Relaxed structures from a DFT study of As on P's site at the P core of the 90° Shockley partial in InP (F-43m)

They can include metastable forms and reference structures, such as a clean host or a free molecule. Learned potentials proposed many of the starting structures, and made any amorphous part.

The defect in the dipole's cell (AsIn288P287), relaxed in r2SCAN:
576
Lattice="20.4103 -20.5032 0.021 22.9027 20.5032 -0.0398 0 0 16.707" pbc="T T T"
In 28.274 -9.825 0.005
P 21.143 -7.275 0.007
P 28.303 -7.273 0.029
In 23.551 -6.405 0.014
P 23.696 -3.847 0.024
In 18.944 -2.999 0.007
In 26.098 -2.965 0.031
P 19.372 -0.466 0.004
P 3.525 -0.438 0.032
P 26.456 -0.418 0.035
In 8.185 0.407 0.017
In 21.774 0.432 0
In 28.852 0.482 0.029
P 22.069 2.98 0.012
P 29.29 3.011 0.05
In 17.381 3.879 0.008
In 24.48 3.863 0.023
P 17.448 6.422 0.012
P 24.599 6.42 0.006
P 31.848 6.401 0.04
In 19.838 7.264 0.005
In 27.013 7.283 0.015
P 12.648 9.78 -0.006
P 19.853 9.815 -0.002
P 27.054 9.842 -0.015
In 15.055 10.574 0.041
In 22.243 10.687 -0.019
In 29.473 10.7 -0.01
In 17.401 13.998 -0.026
In 30.706 -6.468 0.051
P 30.778 -3.911 0.093
In 31.754 3.838 0.14
P 15.032 13.116 0.101
In 14.553 0.582 0.202
In 33.17 -3.16 0.277
P 33.736 -0.666 0.831
In 12.058 0.59 1.461
P 35.858 -0.627 1.599
P 12.766 -3.721 1.917
In 40.758 0.429 1.89
P 17.593 -17.52 2.008
In 20.011 -16.66 2.04
In 12.684 -6.299 2.013
In 36.482 -3.13 2.02
P 4.388 2.978 2.041
P 11.421 3.033 2.01
In 35.487 3.7 2.019
In 6.752 3.896 2.016
P 35.49 6.302 2.027
In 9.062 7.277 2.032
P 25.82 13.266 2.043
In 20.977 14.087 2.037
In 28.235 14.137 2.049
P 20.836 16.646 1.986
In 23.221 17.518 1.992
P 22.779 20.058 1.961
P 19.897 -14.105 2.061
P 27.078 -14.061 2.06
In 15.015 -13.281 2.061
In 22.307 -13.249 2.073
P 15.034 -10.7 2.068
P 22.282 -10.692 2.082
P 29.448 -10.684 2.088
In 31.862 -9.917 2.103
In 10.221 -9.762 2.088
In 17.462 -9.836 2.079
In 24.682 -9.826 2.094
P 31.852 -7.38 2.121
P 17.523 -7.27 2.093
P 24.723 -7.271 2.103
P 10.241 -7.175 2.078
In 19.95 -6.417 2.098
In 27.122 -6.424 2.113
P 20.103 -3.857 2.113
P 27.22 -3.867 2.12
P 5.23 -3.808 2.07
In 22.526 -2.979 2.113
In 7.655 -2.909 2.116
In 15.296 -2.936 2.06
P 29.934 -0.48 2.108
P 15.916 -0.449 2.124
P 22.884 -0.433 2.123
In 4.782 0.433 2.096
In 18.294 0.406 2.127
In 25.29 0.466 2.119
P 18.511 2.962 2.097
P 25.672 3.006 2.122
In 20.901 3.836 2.109
In 13.785 3.931 2.052
P 21.012 6.394 2.095
P 28.223 6.429 2.112
P 13.84 6.465 2.089
In 16.252 7.23 2.103
In 23.408 7.275 2.098
In 30.656 7.272 2.138
P 16.261 9.772 2.122
P 23.444 9.835 2.073
P 30.703 9.847 2.083
In 18.645 10.642 2.085
In 25.85 10.705 2.074
P 18.601 13.195 2.067
In 34.237 -6.575 2.216
In 29.608 -3.027 2.152
P 7.235 -0.373 2.234
P 32.98 2.864 2.221
In 28.112 3.869 2.153
P 34.171 -4.038 2.398
In 32.262 0.395 2.646
P 12.326 -0.421 3.853
In 37.077 0.42 3.852
P 39.555 -0.443 3.955
P 21.214 -17.52 4.126
In 23.618 -16.663 4.15
P 16.269 -14.114 4.139
In 13.839 -9.771 4.148
P 13.87 -7.187 4.136
P 37.703 -3.903 4.114
In 3.942 -2.981 4.142
In 11.657 -2.886 4.077
P 3.517 -0.442 4.126
In 1.104 0.431 4.068
P 14.92 2.963 4.128
P 36.831 2.961 4.07
P 7.871 3.107 4.128
In 39.273 3.829 4.06
In 10.263 3.938 4.107
P 10.254 6.48 4.123
In 34.304 7.235 4.128
P 22.185 13.233 4.123
P 29.515 13.33 4.134
In 17.401 14.04 4.146
In 24.582 14.101 4.123
P 24.442 16.656 4.084
In 19.639 17.522 4.062
P 23.5 -14.109 4.161
In 18.692 -13.254 4.15
In 25.896 -13.253 4.166
P 11.424 -10.681 4.168
P 18.678 -10.694 4.162
P 25.854 -10.701 4.178
In 28.252 -9.876 4.181
In 21.093 -9.837 4.172
P 21.148 -7.279 4.182
P 28.253 -7.334 4.199
In 30.664 -6.598 4.21
In 16.323 -6.373 4.179
In 23.552 -6.407 4.19
In 9.041 -6.231 4.17
P 30.634 -4.073 4.211
P 23.693 -3.851 4.201
P 16.445 -3.81 4.196
P 9.076 -3.626 4.175
In 18.915 -2.979 4.202
In 26.093 -2.983 4.21
P 26.425 -0.435 4.216
In 14.724 0.391 4.202
In 28.807 0.433 4.175
P 22.08 2.979 4.203
P 29.34 2.957 4.232
In 17.314 3.804 4.177
In 24.488 3.865 4.213
P 17.417 6.36 4.188
P 24.612 6.426 4.189
P 31.873 6.355 4.227
In 19.808 7.23 4.179
In 12.654 7.277 4.178
In 27.025 7.302 4.196
P 12.645 9.817 4.19
P 19.841 9.786 4.164
P 27.081 9.868 4.163
In 15.06 10.586 4.209
In 22.229 10.674 4.157
In 29.502 10.752 4.162
P 19.356 -0.447 4.272
In 21.777 0.429 4.253
In 31.837 3.774 4.32
P 15.045 13.124 4.251
In 8.363 0.59 4.361
In 32.929 -3.143 4.468
P 32.246 -0.655 5.114
In 10.845 0.587 5.644
P 36.157 -0.511 6.001
In 40.833 0.434 6.045
P 30.215 -0.617 6.053
P 20.85 16.647 6.148
P 22.858 20.074 6.129
P 17.594 -17.52 6.191
In 20.014 -16.662 6.217
P 19.901 -14.105 6.24
In 15.076 -13.222 6.232
P 15.061 -10.656 6.233
In 12.682 -6.301 6.249
P 5.205 -3.832 6.224
In 36.527 -3.061 6.198
In 7.62 -2.915 6.237
P 4.372 2.985 6.226
P 11.425 3.037 6.173
In 13.817 3.849 6.23
In 35.642 3.847 6.219
In 6.749 3.889 6.242
P 35.56 6.407 6.214
In 9.063 7.276 6.224
P 23.437 9.831 6.246
In 18.644 10.628 6.246
In 25.844 10.697 6.244
P 18.612 13.18 6.214
P 25.808 13.255 6.213
In 20.985 14.088 6.206
In 28.221 14.12 6.212
In 23.234 17.525 6.169
P 27.078 -14.064 6.269
In 22.311 -13.251 6.252
P 22.283 -10.693 6.263
P 29.452 -10.679 6.273
In 31.857 -9.881 6.303
In 10.223 -9.762 6.255
In 17.489 -9.815 6.25
In 24.682 -9.827 6.265
P 17.546 -7.257 6.253
P 24.721 -7.273 6.281
P 31.852 -7.338 6.322
P 10.24 -7.176 6.256
In 34.252 -6.557 6.347
In 19.973 -6.407 6.272
In 27.122 -6.443 6.291
P 20.133 -3.852 6.279
P 27.207 -3.888 6.307
P 12.753 -3.718 6.261
In 29.598 -3.111 6.287
In 22.559 -2.978 6.304
In 15.262 -2.921 6.306
P 6.987 -0.429 6.288
P 22.987 -0.44 6.323
In 4.616 0.427 6.25
In 18.125 0.416 6.345
P 18.482 2.96 6.275
P 25.696 3.006 6.303
In 20.883 3.829 6.281
In 28.134 3.856 6.301
P 13.832 6.407 6.251
P 21.002 6.389 6.269
P 28.234 6.419 6.281
In 16.234 7.214 6.272
In 23.398 7.271 6.269
In 30.663 7.277 6.292
P 16.257 9.76 6.286
P 30.704 9.85 6.251
P 34.221 -4.014 6.438
P 15.663 -0.384 6.43
In 25.402 0.458 6.355
P 33.225 2.945 6.401
In 33.896 0.47 6.7
P 10.568 -0.436 8.02
In 37.416 0.408 8.018
P 37.743 -3.967 8.248
In 11.277 -2.902 8.247
P 39.789 -0.459 8.184
In 19.673 17.486 8.247
P 21.209 -17.518 8.313
In 23.609 -16.655 8.333
P 16.286 -14.09 8.323
P 23.51 -14.095 8.342
In 18.707 -13.235 8.333
In 25.894 -13.196 8.342
P 11.426 -10.66 8.349
P 18.688 -10.674 8.344
In 13.854 -9.795 8.329
P 13.909 -7.227 8.314
In 8.958 -6.361 8.345
In 16.353 -6.396 8.347
P 8.856 -3.807 8.344
In 3.972 -2.97 8.321
In 1.119 0.433 8.294
P 36.886 2.93 8.279
P 7.924 2.985 8.309
P 14.996 3.097 8.342
In 10.287 3.893 8.272
In 39.297 3.853 8.263
P 10.249 6.442 8.307
In 12.65 7.249 8.338
In 34.316 7.262 8.31
P 19.852 9.816 8.338
P 27.054 9.838 8.337
In 22.241 10.692 8.331
In 29.472 10.7 8.337
P 22.194 13.249 8.3
P 29.443 13.261 8.31
In 17.419 13.99 8.3
In 24.595 14.112 8.301
P 24.464 16.667 8.263
P 25.879 -10.646 8.355
In 21.105 -9.819 8.353
In 28.283 -9.81 8.358
P 21.164 -7.259 8.365
P 28.32 -7.253 8.38
In 23.575 -6.39 8.377
In 30.72 -6.422 8.405
P 16.507 -3.844 8.352
P 23.747 -3.829 8.392
P 30.801 -3.849 8.41
In 18.957 -2.991 8.374
In 26.162 -2.951 8.413
P 19.394 -0.458 8.375
P 3.539 -0.434 8.38
P 26.746 -0.427 8.359
In 8.176 0.408 8.368
In 21.805 0.432 8.391
In 29.261 0.426 8.383
P 22.074 2.984 8.372
P 29.415 2.98 8.364
In 31.883 3.799 8.445
In 17.373 3.884 8.364
In 24.486 3.866 8.38
P 17.444 6.425 8.365
P 24.599 6.422 8.361
P 31.891 6.376 8.372
In 19.832 7.267 8.353
In 27.016 7.278 8.362
P 12.645 9.794 8.361
In 15.056 10.579 8.371
P 15.042 13.12 8.396
In 33.219 -3.121 8.587
In 14.542 0.583 8.556
P 34.047 -0.653 9.068
In 12.048 0.591 9.813
P 36.105 -0.696 9.917
P 12.763 -3.717 10.271
In 40.885 0.452 10.299
P 20.86 16.631 10.343
P 22.867 20.058 10.34
P 17.616 -17.509 10.388
In 20.03 -16.644 10.408
P 19.914 -14.091 10.422
P 27.081 -14.052 10.417
In 15.045 -13.252 10.415
In 22.323 -13.233 10.431
P 15.051 -10.677 10.424
P 22.303 -10.675 10.439
P 29.449 -10.668 10.445
In 10.221 -9.756 10.443
In 17.48 -9.818 10.434
In 24.703 -9.803 10.45
P 17.541 -7.253 10.449
P 10.24 -7.171 10.432
In 12.684 -6.295 10.368
P 5.225 -3.807 10.425
In 36.585 -3.205 10.355
In 15.292 -2.933 10.413
In 25.489 0.441 10.449
P 4.386 2.983 10.397
P 11.417 3.034 10.363
P 18.508 2.971 10.45
In 35.576 3.755 10.378
In 6.751 3.902 10.371
In 13.781 3.932 10.405
P 35.526 6.342 10.385
P 21.006 6.406 10.447
P 28.242 6.406 10.44
P 13.838 6.466 10.442
In 9.063 7.29 10.389
In 23.403 7.283 10.447
P 23.44 9.842 10.426
P 30.707 9.842 10.424
In 18.647 10.627 10.428
In 25.848 10.708 10.422
P 18.612 13.175 10.397
P 25.816 13.268 10.397
In 20.986 14.075 10.392
In 28.232 14.137 10.402
In 23.241 17.511 10.352
In 31.855 -9.88 10.465
P 31.85 -7.334 10.489
P 24.762 -7.245 10.461
In 34.268 -6.625 10.527
In 19.971 -6.401 10.455
In 27.164 -6.384 10.472
P 20.141 -3.842 10.471
P 27.326 -3.821 10.496
In 22.572 -2.962 10.475
In 29.735 -2.971 10.531
In 7.65 -2.909 10.47
P 15.909 -0.445 10.475
P 23.022 -0.424 10.465
In 4.778 0.436 10.456
In 18.284 0.415 10.477
P 25.713 2.998 10.452
In 20.897 3.85 10.458
In 28.156 3.838 10.457
In 16.247 7.238 10.453
In 30.67 7.266 10.457
P 16.255 9.78 10.463
P 34.261 -4.102 10.645
P 7.232 -0.372 10.588
P 30.312 -0.44 10.585
P 33.071 2.978 10.593
In 32.748 0.467 10.916
In 37.167 0.392 12.123
P 12.32 -0.42 12.204
P 39.62 -0.455 12.309
In 11.653 -2.886 12.431
P 36.831 2.919 12.445
In 39.266 3.826 12.434
In 19.668 17.506 12.42
P 21.225 -17.514 12.494
In 23.627 -16.651 12.511
P 16.268 -14.116 12.499
P 23.513 -14.095 12.519
In 18.691 -13.251 12.509
In 25.908 -13.229 12.522
P 11.427 -10.675 12.522
P 18.685 -10.69 12.517
P 25.879 -10.671 12.535
In 13.841 -9.768 12.504
In 21.102 -9.828 12.527
In 28.276 -9.824 12.54
P 21.17 -7.268 12.536
P 13.873 -7.184 12.489
In 16.325 -6.369 12.531
In 23.578 -6.388 12.547
In 9.038 -6.231 12.524
P 37.758 -3.984 12.459
P 16.448 -3.807 12.544
P 9.072 -3.626 12.529
In 3.942 -2.984 12.504
In 18.918 -2.973 12.543
P 3.53 -0.443 12.5
In 1.125 0.437 12.466
P 14.92 2.965 12.478
P 22.088 2.984 12.538
P 7.87 3.107 12.481
In 17.311 3.814 12.528
In 10.261 3.938 12.46
In 24.501 3.864 12.537
P 17.413 6.371 12.541
P 24.616 6.425 12.527
P 10.253 6.48 12.475
In 19.806 7.236 12.535
In 34.307 7.243 12.482
In 12.652 7.279 12.529
In 27.031 7.294 12.522
P 12.644 9.818 12.537
P 19.835 9.792 12.523
P 27.082 9.862 12.505
In 22.226 10.674 12.514
In 29.503 10.747 12.506
P 22.181 13.232 12.488
P 29.514 13.326 12.484
In 17.425 13.974 12.493
In 24.581 14.097 12.483
P 24.442 16.652 12.453
P 28.306 -7.27 12.563
In 30.708 -6.467 12.587
P 30.779 -3.907 12.634
P 23.755 -3.831 12.557
In 26.168 -2.953 12.582
P 19.373 -0.442 12.601
P 26.617 -0.415 12.58
In 14.717 0.393 12.552
In 21.802 0.432 12.551
In 29.058 0.464 12.635
P 29.337 3.008 12.584
P 31.868 6.398 12.568
In 15.062 10.576 12.562
P 15.048 13.112 12.6
In 8.36 0.589 12.717
In 31.793 3.833 12.666
In 33.192 -3.239 12.777
As 33.815 -0.674 13.221
In 10.844 0.587 13.998
P 36.019 -0.686 14.096
In 40.79 0.424 14.44
In 36.551 -3.19 14.529
P 11.427 3.036 14.524
P 20.84 16.647 14.529
In 23.226 17.524 14.537
P 22.826 20.071 14.504
P 17.592 -17.525 14.556
In 20.012 -16.661 14.578
P 19.9 -14.104 14.598
P 27.078 -14.064 14.623
In 15.026 -13.268 14.584
In 22.311 -13.244 14.607
P 15.04 -10.691 14.585
P 22.292 -10.684 14.617
P 29.448 -10.681 14.626
In 31.851 -9.888 14.648
In 10.221 -9.762 14.609
In 17.47 -9.835 14.601
In 24.693 -9.807 14.618
P 17.537 -7.273 14.603
P 10.239 -7.176 14.609
P 24.749 -7.249 14.637
In 19.963 -6.416 14.618
In 12.682 -6.302 14.601
P 20.124 -3.86 14.619
P 5.207 -3.838 14.583
P 12.752 -3.719 14.612
In 22.548 -2.981 14.63
In 7.62 -2.918 14.594
P 22.96 -0.441 14.633
In 4.623 0.427 14.62
In 25.364 0.463 14.624
P 4.378 2.985 14.584
P 18.487 2.963 14.62
P 25.677 3.011 14.639
In 35.514 3.732 14.561
In 13.819 3.847 14.582
In 20.89 3.829 14.622
In 6.752 3.889 14.596
P 35.505 6.324 14.563
P 13.834 6.404 14.599
P 21.005 6.39 14.62
P 28.221 6.443 14.627
In 16.234 7.219 14.631
In 9.062 7.275 14.576
In 23.405 7.265 14.615
In 30.651 7.291 14.644
P 23.439 9.826 14.6
P 30.7 9.861 14.604
In 18.643 10.624 14.615
In 25.847 10.689 14.593
P 18.606 13.176 14.597
P 25.808 13.248 14.569
In 20.978 14.086 14.573
In 28.222 14.113 14.567
P 31.851 -7.348 14.672
In 34.266 -6.629 14.73
In 27.152 -6.389 14.651
P 27.302 -3.827 14.677
In 29.702 -2.956 14.726
In 15.261 -2.92 14.654
P 6.991 -0.431 14.65
In 18.128 0.418 14.674
In 28.103 3.888 14.657
P 16.252 9.766 14.652
P 15.665 -0.384 14.774
P 30.198 -0.422 14.785
P 33.017 2.944 14.786
P 34.246 -4.106 14.875
In 32.644 0.438 15.262
In 37.079 0.377 16.317
P 10.578 -0.436 16.375
P 39.548 -0.459 16.488
In 11.281 -2.903 16.601
P 36.809 2.913 16.612
In 39.246 3.822 16.601
In 10.29 3.89 16.625
P 24.461 16.663 16.623
In 19.627 17.506 16.606
P 21.212 -17.523 16.666
In 23.61 -16.658 16.687
P 16.251 -14.119 16.673
P 23.505 -14.1 16.695
In 18.678 -13.256 16.684
In 25.889 -13.203 16.695
P 11.416 -10.68 16.699
P 18.669 -10.694 16.694
P 25.87 -10.654 16.709
In 13.843 -9.811 16.68
In 21.087 -9.835 16.702
P 13.902 -7.24 16.664
In 8.96 -6.362 16.7
In 16.344 -6.406 16.696
P 37.703 -3.953 16.659
P 16.497 -3.853 16.699
P 8.86 -3.808 16.698
In 3.969 -2.973 16.677
In 1.1 0.426 16.657
P 7.928 2.982 16.662
P 15.001 3.097 16.694
P 10.25 6.437 16.657
In 12.653 7.237 16.686
In 34.29 7.236 16.66
P 22.193 13.246 16.661
P 29.446 13.26 16.666
In 24.594 14.107 16.656
